monoclinic ZrO2, space group P21/c, with Sr on 3.12% and Mo on 3.12% of cation sites, zero pressure, one Zr30SrMoO64 SQS by HSE06 on r²SCAN+rVV10 geometries (remark: not checked against measurements) => ΔE_HOMO relative to the polar Pca2_1 phase, aligned at the anions -0.04 eV, conduction band minimum relative to that of the polar Pca21 phase (aligned at the anions) -0.14 eV
pristine AlN (10-10) facet, Si atom (bonded to 3 H and N, and to N of the surface) of intact adsorbed SiH3(NMe2), θ = 1.08 nm⁻² by r²SCAN+rVV10 (remark: at best metastable, as a reacted form is lower) => Si-H bond length (min) 1.49 Å, max. Si-H bond distance 1.69 Å, bond length d(Si-N) 1.99 Å, distance from adsorbate Si to the bonded surface N atom 1.85 Å, height above the topmost non-hydrogen atom of the adsorbate-free surface 1.7 Å
hydroxylated α-cristobalite SiO2(101) (single silanols, 4.9 OH/nm²), reaction O-Al(iBu)2* + H2O → O-Al(iBu)(OH)* + isobutane (co-reactant's ligand exchange; following O-H* + Al(iBu)3 → O-Al(iBu)2* + isobutane; the grafted Al is bonded to one O and one OH of the surface), lateral cell size 1.63 nm² by HSE06-D3(BJ)//r²SCAN+rVV10 (remark: r2SCAN+rVV10 missed its lab check on barriers) => activation energy from the adsorbed state 0.73 eV, relative energy of the TS (separated reactants = 0) -0.20 eV, Ea,rev (from adsorbed products) 1.18 eV
aminated monoclinic HfO2(001), with 3.8 bridging NH2 and 3.8 bridging OH per nm², surface N atom (bonded to 2 H and Hf, and to Hf of the adsorbate; donating an H bond to O; 0.6 Å above the adsorbate-free surface's top heavy atom) beside reacted Hf(NMe2)4 (turned into C8H25HfN4 (with H from the slab, on N and O)), coverage 0.95 per nm² by r²SCAN+rVV10 (remark: the surface is metastable, as it has a lower form; other products may be lower) => bond length d(N-H) 1.02 Å, bond length d(N-Hf) 2.24 Å, nitrogen–hafnium bond distance to the adsorbate 2.29 Å, H-bond distance between its own H and the accepting O atom 2.13 Å
non-crystalline In-Zn oxide of metal composition In:Zn = 1:5, O atom (bonded to 4 Zn at 1.99 to 2.05 Å), quenched structure 4, no defects by HSE06 on r²SCAN geometries (remark: such values missed their lab check; a learned potential made the glass; the sign means little, as η is near 1) => electric quadrupole coupling constant C_Q of the O-17 nucleus -1.46 MHz
bare W(110), band of the antisymmetric deformation of CH3 bonded to Si (2 modes per cell) at the reacting site after the step SiMe3(NMe2) → SiMe3* + NMe2*, 1.1 nm² cell by rev-vdW-DF2 (remark: not checked against measurements; the product may have lower forms) => infrared band strength per cell for out-of-plane polarisation 0.2 km/mol
β-Si3N4(0001) functionalized with NH2 at 6.0/nm² and NH at 6.0/nm², band of the scissor of CH2 bonded to C and Ru (mixed with the antisymmetric deformation of CH3 bonded to C; 2 modes per cell) at the reacting site after the step Ru(dmbd)(CO)3 → Ru(dmbd)(CO)2* + CO (dmbd = 2,3-dimethylbutadiene), A_cell = 1.5 nm² by DFT-PBEsol (remark: not checked against measurements; the product may have lower forms) => infrared band strength per cell for out-of-plane polarisation 0.3 km/mol
As2Se3 in the amorphous state, reaction Se-Se + HF → Se-F + H-Se of one molecule with one Se-Se bond, representative site, Se–Se bond 2.37 Å, attacked Se bound to 1 Se and 1 As, leaving Se bound to 1 Se and 1 As at 90° to the bond by rev-vdW-DF2 on r²SCAN+rVV10 geometries (remark: barely checked against measurements; a learned potential made the glass; other bonds change too; probably about 0.2 eV too low, to judge by coupled cluster on molecules) => energy of the transition state with respect to the separated reactants (free molecule and glass) 1.37 eV, energy barrier relative to the most stable pre-reaction complex at the bond 1.68 eV
gaseous Sc(tBu)Cl2, name: (tert-butyl)dichloroscandium by ωB97X-D3(BJ) => ZPE 3.328 eV
bare Ir(111) surface, ordered monolayer of the carboxylic acid C7H6O2 (R-COOH → RCOO* + ½ H2, R = phenyl) by BEEF-vdW on rev-vdW-DF2 geometries (remark: not checked against measurements; a thicker slab probably binds a little more strongly; a small difference, which magnifies errors) => differential reaction energy per molecule from 3.93 to 4.49 molecules/nm² (negative = favorable) 0.1 eV, differential reaction energy per molecule from 4.49 to 5.24 molecules/nm² (negative = favorable) 0.0 eV
a-HfO2/a-SiO2 MIM structure (TiN(001) electrodes, added O dose of 1.7 × 10¹⁴ atoms/cm²), Si atom (bonded to 3 O at 1.61 to 1.67 Å and 1 Si at 2.41 Å; 1.5 Å from the defect's centre; 4.2 Å into the amorphous SiO2 from the electrode's outer plane) at an O vacancy (4.1 Å into the amorphous SiO2 from the electrode's outer plane) in a stack by r²SCAN ΔSCF (remark: atoms' shifts narrowly missed their lab check; one small model of the interface; the stack has a lower, rebuilt form; the oxide's binding energies are probably too high) => Fermi-level-referenced Si 2p binding energy (calibrated with one measured line) 103.25 eV
amorphous TiO2, reaction Ti-O + H2S → Ti-SH + H-O of one molecule with one Ti-O bond, at one 1.96 Å bond picked as typical, with the attacked Ti bonded to 6 O, and the leaving O to 3 Ti at angles of 99° and 102° to the bond, before the molecule comes by r²SCAN+rVV10 (remark: a learned potential made the glass) => Bader charge on the attacked Ti atom 2.30 e, Bader charge on the leaving O atom -1.17 e
Al7BN8 (space group Cm), Pt replacing B (Pt_B), alloy with an ordered atomic arrangement by DD-RSH-CAM (remark: spin-orbit coupling matters here, and is left out; less sure for a partly filled d or f shell) => (-/2-) defect level above the top of the valence band 3.53 eV, (-/2-) defect level below the bottom of the conduction band 2.36 eV, (2-/3-) defect level above the top of the valence band 4.55 eV, (2-/3-) defect level below the bottom of the conduction band 1.34 eV
isolated Ag adatom on hydroxylated α-Al2O3(0001) with 15.3 bridging OH per nm² by transition-state theory on PBEsol with r²SCAN+rVV10's prefactor (remark: the same calculation in r2SCAN+rVV10 missed its lab check on barriers) => site-to-site jump frequency per path along the easiest direction at 25 °C 2.5e+08 s⁻¹, site-to-site jump frequency per path along the easiest direction at 100 °C 1.2e+09 s⁻¹, site-to-site jump frequency per path along the easiest direction at 250 °C 7.6e+09 s⁻¹, site-to-site jump frequency per path along the easiest direction at 400 °C 2.1e+10 s⁻¹
N on Si's site near the interface of pseudomorphic Si0.75Ge0.25 on Si(001), 0.3 Å into the Si0.75Ge0.25 from interface 1, at a site bonded to 1 Ge + 3 Si by HISS (remark: one site in one model; the same calculation in HSE06 missed its lab check) => +1/0 CTL relative to the Si0.75Ge0.25 VBM 0.12 eV, 0/-1 CTL relative to the Si0.75Ge0.25 VBM 0.84 eV
amorphous In-Ga-Zn oxide (In:Ga:Zn = 3:2:1), O atom (neighbours Ga at 1.88 Å (which has 6 O), Ga at 1.92 Å (5 O), Zn at 1.94 Å (4 O), Zn at 2.37 Å (5 O)), defect-free, quenched sample 6, 1 eV broadening, energy scale calibrated to ZnO's measured peak by r²SCAN with a full core hole (remark: not checked against measurements; a learned potential made the glass) => cross section at the 1st of 3 maxima in the O K-edge NEXAFS spectrum 1.43 Mb, O K-edge absorption cross section at the 2nd of 3 peaks 0.80 Mb, O K-edge XANES peak cross-section (peak 3 of 3) 0.65 Mb
ZrB2 (space group P6/mmm), Cd on B's site by RPBE on r²SCAN geometries (remark: not checked against measurements; may not be converged with the cell's size) => defect formation energy of dissolved Cd, chemical potentials fixed by bulk Cd and bulk B 6.42 eV
monoclinic O2Zr, vacancy–Sr complex (v_O–Sr_Zr), charge +1, spin 1/2, on the O site with 3 Zr at a mean 2.09 Å, about C1 symmetry, nucleus: Zr with 7 O at 2.04 to 2.19 Å, 2.17 Å from the atom with the most spin by DFT-HSE06 (remark: this charge is never the stable one; the isotropic part is numerically unsure by about 3 MHz; the isotropic part lacks core polarization) => ⁹¹Zr hyperfine interaction tensor eigenvalue closest to zero 11.7 MHz, intermediate-magnitude principal value of the ⁹¹Zr hyperfine tensor 13.5 MHz, A(⁹¹Zr) principal value (largest in magnitude) 14.4 MHz
amorphous Al2O3 on amorphous InGa3Zn2O8, O atom (bonded to 1 Al at 1.77 Å, 1 Zn at 1.94 Å and 1 In at 2.14 Å; 2.5 Å from the defect's centre; 1.8 Å into the amorphous InGa3Zn2O8 from the interface) at N on O's site with added H (charge 0; 1.0 Å into the amorphous InGa3Zn2O8 from the interface) in a stack by PBEsol ΔSCF on HSE06 geometries (remark: atoms' shifts narrowly missed their lab check; one small model of the interface) => change in the same atom's O 1s binding energy on introducing the defect 0.03 eV, O 1s ΔBE, initial-state part (with defect minus without, same atom) 0.07 eV, O 1s chemical shift due to final-state effects, relative to the same atom in the defect-free system -0.04 eV
MgO (space group Fm-3m), Ti–F complex (Ti_Mg–F_O), charge +1, spin 1, about C4v symmetry, nucleus: O with 5 Mg at 2.05 to 2.11 Å and 1 Ti at 2.16 Å, 2.16 Å from the atom with the most spin by DFT-HSE06 => ¹⁷O Fermi contact term 1.20 MHz, anisotropic ¹⁷O hyperfine coupling constant b (A∥ = a + 2b) 1.91 MHz, CQ(¹⁷O) -0.45 MHz, asymmetry of the EFG tensor 0.00, atomic spin population (Voronoi partitioning) 0.058 electrons, integrated p spin density inside the atomic PAW sphere 0.018 electrons
gas-phase ligand exchange Ir(cod)Cp + AlCl3 → Ir(cod)Cl + AlCpCl2, cod: 1,5-cyclooctadiene by ωB97X-D3(BJ) => newly formed Ir–Cl bond distance in product 1 2.29 Å, MBO of the newly formed Ir–Cl bond in product 1 0.84, Hirshfeld charge of Ir in the first product 0.24 e, Al-C bond length in the second product (bond formed by the reaction) 2.19 Å, Al-C Mayer BO (bond formed, product 2) 2.18, Hirshfeld partial charge q(Al) in the second product 0.46 e
amorphous 4:1:1 indium-gallium-zinc oxide, O vacancy holding one H (charge 0; as H on metal; the missing O was bonded to 3 In; nearest metals Ga at 2.0 Å, In at 2.3 Å, In at 2.3 Å, In at 2.6 Å and In at 3.7 Å) by DFT-r2SCAN (remark: not checked against measurements; a learned potential made the glass; the structure isn't a minimum in HSE06; it may ionize in a larger cell; this form is never the stable one in HSE06) => standard deviation of the full EPR spectrum due to In, Ga and H hyperfine splittings 84.8 mT, square root of the second central moment of the full EPR spectrum due to In, Ga and H hyperfine interactions without the nucleus contributing most 23.3 mT, participation ratio P of the spin distribution (~170-atom cell, whole cell = 1) 0.039
the gas-phase abstraction MoH2(EtCp)2 + OH → MoH2(cyclo[C(CH2CH2)CHCHCHCH])(EtCp) + H2O by PW6B95-D3(BJ)//ωB97X-D3(BJ) (remark: the same calculation in ωB97M-V missed its lab check on activation energies) => enthalpy barrier at 298 K with respect to the free reactants on the doublet potential energy surface -5.0 kJ mol⁻¹
gas-phase formation of In(CH3)I2 and CH4 from In(CH3)2I and HI by protonolysis by ωB97M-V//ωB97X-D3(BJ) (remark: this method missed its lab check on activation energies) => enthalpy of activation at 298 K (singlet pathway, from separated reactants) 38.0 kJ mol⁻¹